First-principles data

compound  space group  system  theory  remark  result
gas-phase dissociative ionization e⁻ + SH(NEt2) → SH + NEt2⁺ (rearranged) + 2 e⁻  -  -  PBE0-D3(BJ)//ωB97X-D3(BJ)  not checked against measurements  thermodynamic threshold (T = 0 K) 7.58 eV
the reaction SiH2N(CH3)2* → SiHN(CH3)2* + H* on Sc/Si-terminated ScSi(010) (axes c < a < b)  -  -  RPBE//rev-vdW-DF2  not checked against measurements; the program warned about an electronic state  reaction energy at infinite separation of the adsorbed species -0.08 eV
Si-terminated MnP-type RhSi(001) with a flat, clean surface  -  cut with its top layer 0.93 Å above the next (Rh) layer, primitive surface cell  r2SCAN  not checked against measurements  fraction of electrons reflected into a different band 0.07
the reaction SiI* + H* → HI* + Si* on Si-terminated tetragonal WSi2(112)  -  -  RPBE//rev-vdW-DF2  not checked against measurements  reaction energy at infinite separation of the adsorbed species 1.33 eV
ligand exchange [Ge(OH)₆]²⁻ + C₄H₆O₆ → [Ge(C₄H₃O₆)(OH)₃]²⁻ + 3 H₂O in water  -  ligand, in any protonation state: L-tartrate  ωB97M-V/SMD//B3LYP-D4 with no outer waters  not checked against measurements, and ωB97M-V/SMD's mean absolute error on binding constants is 8.1 log units  log_10 K (25 °C) 28.7; standard reaction Gibbs energy at 25 °C -163.8 kJ mol⁻¹
free pair of neutral phosphorus and sulfur atoms  -  head-on approach along the lowest potential curve found, at the stated c.m. energy  scalar-relativistic ωB97M-V  not checked against measurements  distance of closest approach at 1000 eV 0.4232 Å; distance of closest approach at 3000 eV 0.2573 Å
gas-phase reaction Si(CH3)3(N(C(CH3)(NCH3))(CH3)) → HMe-amd + Si(CH2)(CH3)2  -  HMe-amd: N,N'-dimethylacetamidine  PBE0-D3(BJ)  not checked against measurements  enthalpy change for the reaction at 298 K 264.1 kJ mol⁻¹; ΔS at 298 K and 1 bar 180 J/(mol K)
pseudomorphic W overlayer on V(110)  -  -  r2SCAN+rVV10  this method missed its lab check on wetting; the program warned about an electronic state; the slab's magnetism may be an artefact  film growth energy per atom for ML 1 with unstrained bulk metal as the reference (negative sign = wetting) 0.21 eV; areal energy cost of depositing the first monolayer from the bulk metal (negative if favorable) 0.55 J/m^2; energy released per atom on forming the first monolayer from free gas-phase atoms (positive if exothermic) 8.14 eV
180° DW on (314̄0) in wurtzite-type ZnO  -  kinked IDB*, kink spacing 3½ cells, migrating by kink motion, -4% biaxial strain perpendicular to the polar axis  r2SCAN  not checked against measurements  domain wall energy 237.4 mJ/m²; Peierls energy barrier for one-step translation of the whole domain wall 107.9 mJ/m²; polarization jump across the domain wall 205.4 μC/cm2
amorphous Al2O3 with 7.2 OH per nm²  -  reaction O-H* + MoO2Cl2 → O-MoO2Cl* + HCl at a full inhibitor layer of chlorotrimethylsilane (bound by SiMe3Cl + H* → SiC3H9* + HCl; 2.7 per nm²), less one molecule per cell,, 1.11 nm² cell  r2SCAN+rVV10  not checked against measurements; one patch of a glass that a learned potential made; the slab has a lower form  transition-state energy referenced to the reactants at infinite separation -0.10 eV; Ea from the adsorbed state 1.09 eV; ΔE, separated reactants → adsorbed products -0.66 eV; ΔE, separated reactants → separated products -0.27 eV
1:2:4 amorphous Al-Sn-Zn oxide (Al:Sn:Zn atomic ratio)  -  -  DD-PBE0  a learned potential made the glass; not checked against measurements; larger cells give narrower gaps  computed band gap including tail states 3.75 eV
TiN  -  Nb atom occupying a Ti lattice site neighboring a Ti-site vacancy, minimum-energy geometry along the jump path  PBEsol  not checked against measurements  lowest eigenvalue of the elastic dipole tensor (positive for lattice expansion) -1.7 eV; second-largest principal component of the elastic dipole tensor (positive if the defect expands the lattice) -0.9 eV; maximum eigenvalue of the elastic dipole tensor Pij (positive = expansive) -0.3 eV
In-Ga-O in the amorphous phase (In:Ga at. ratio 1:5)  -  108 O atoms, quenched structure 2, no defects  r2SCAN  not checked against measurements; a learned potential made the glass  average initial-state O 1s binding energy shift of the 54 atoms coordinated by 3 Ga, relative to the average over all O atoms 0.05 eV; average initial-state chemical shift in O 1s binding energy for the 6 atoms coordinated to 2 In and 1 Ga, with respect to the mean over all oxygen atoms -0.33 eV; average initial-state chemical shift in O 1s binding energy for the 9 atoms coordinated to 2 In and 2 Ga, with respect to the mean over all oxygen atoms 0.14 eV; average initial-state chemical shift in O 1s binding energy for the 31 atoms coordinated to 1 In and 2 Ga, with respect to the mean over all oxygen atoms -0.05 eV; average initial-state chemical shift in O 1s binding energy for the 5 atoms coordinated to 1 In and 3 Ga, with respect to the mean over all oxygen atoms -0.07 eV
HF-covered AlN(101̄0) (1.1 HF/nm², initially bare)  -  0.93 nm² surface cell  RPBE//r2SCAN+rVV10  -  shift of the vacuum level from the unmodified surface, relative to the potential deep in the slab 0.45 eV
the gas-phase reaction TiF → Ti + F  -  -  a collision-limit estimate on ωB97M(2)//PBE0-D3(BJ)  not checked against measurements; a ground state's spin is unsure  upper-limit estimate of log10(k∞ / s⁻¹) at T = 200 °C -46.2; upper-limit estimate of log10(k∞ / s⁻¹) at T = 300 °C -35.4; upper-limit estimate of log10(k∞ / s⁻¹) at T = 400 °C -27.9
a free-standing (001) film of 6 cation layers cut from polar orthorhombic (Pca21) HfO2  -  polar axis c, 1×2 cell, with 2 × (OH⁻ added on the positive face and H⁺ added on the negative face), doped with 2 Sc for Hf and 1 O vacancy per 52 Å² cell, dopants in the outermost cation layer at the polarization's positive face  r2SCAN+rVV10  not checked against measurements  ECN_av(Sc) 4.45; average bond length around scandium 2.040 Å; ⟨q_Bader⟩ of Sc 2.07 e; shortest Sc–Sc distance 3.49 Å; separation of the closest Sc–V_O pair 2.20 Å; mean change of the bond vectors well away from the dopants 0.01 Å
CHC(CH)OH* → CHCOH* + CH* on Ni(111)  -  -  harmonic transition-state theory on optB88-vdW//rev-vdW-DF2  the same calculation in rev-vdW-DF2 missed its lab check on barriers; the barrier may be too low, as DFT didn't follow the whole path  log10 k_fwd (s⁻¹) at 200 °C 4.4; log10 k_fwd (s⁻¹) at 300 °C 5.9; log10 k_fwd (s⁻¹) at 400 °C 6.9; log10 of the site-normalized backward rate constant in s⁻¹ at unit coverages, 300 °C 4.3
the reaction BOC(CF3)(CHC(CF3)(O))* → hfac* + B* on Cu(111)  -  hfac: hexafluoroacetylacetonate  rev-vdW-DF2  -  dTS(B-O), breaking bond 2.38 Å; magnitude of the imaginary vibrational wavenumber at the saddle point, slab kept rigid 43 1/cm; Q_ads^TS (Bader, net) -0.75 e; zero-point energy correction to the forward activation energy -0.03 eV
initially clean amorphous InGaZnO₄ with 1.7 O atoms per nm² each replaced by 2 F  -  1.16 nm² surface cell  HSE06//r2SCAN+rVV10  one patch of a glass that a learned potential made  valence band maximum of the slab relative to vacuum -8.23 eV; conduction band minimum of the slab relative to vacuum -5.13 eV
am-In₂O₃  -  O atom (bonded to 4 In; 3.28 Å from the defect) at an O vacancy (charge 0; the missing O was bonded to 4 In; nearest metals In at 1.6 Å, In at 1.8 Å, In at 2.2 Å, In at 2.5 Å and In at 3.6 Å)  r2SCAN  such values missed their lab check; a learned potential made the glass  C_Q(¹⁷O) 3.49 MHz; asymmetry parameter η of the electric field gradient tensor 0.43
gas-phase reaction HfF(NMe2)3 → Hf(NMe2)3 + F  -  -  PBE0-D3(BJ)  not checked against measurements  bond dissociation enthalpy (BDE) at 298 K 663.0 kJ mol⁻¹; reaction entropy change at 298 K, 1 bar 136 J/(mol K)
cubic CeO₂  -  Cl interstitial  HSE06  a lower state may be missing; r2SCAN misplaces the host's 4f levels; the host's gap may be too narrow; this method missed its lab check  (+3/+1) level relative to the valence band maximum 1.11 eV; (+3/+1) level's depth below the conduction band minimum 2.52 eV; (+1/-1) level relative to the valence band maximum 1.64 eV; (+1/-1) level's depth below the conduction band minimum 1.99 eV
wurtzite GaN  P63mc  P on N's site next to a vacancy of N, in its lowest form at each charge  HSE06  not checked against measurements  trace of the relaxation volume tensor for q = +1, EF at the VBM 13.4 Å^3; relaxation volume of the defect with charge +1, electron chemical potential at the CBM 19.5 Å^3; biaxial strain coefficient of the formation energy ((001) plane, tensile strain positive) in charge state +1, Fermi energy at the valence-band maximum -230 meV/%; lowest slope of formation energy vs. tensile strain among defect orientations, uniaxial stress along [100], charge +1, Fermi level at the valence band maximum -107 meV/%; max ∂E_form/∂ε for [100] uniaxial stress, tension positive, maximum taken over orientations, charge state q = +1, εF = VBM -44 meV/%
reaction 10/3 RuAl(s) + [RuF5]2(g) → 10/3 AlF3(s) + 16/3 Ru(s)  -  -  optB88-vdW//rev-vdW-DF2  this method missed its lab check, putting depositions too far uphill  electronic energy of reaction -25.50 eV; ΔG at 200 °C with each gas at 1 bar -23.91 eV; ΔG at 300 °C with each gas at 1 bar -23.61 eV; ΔG at 400 °C with each gas at 1 bar -23.30 eV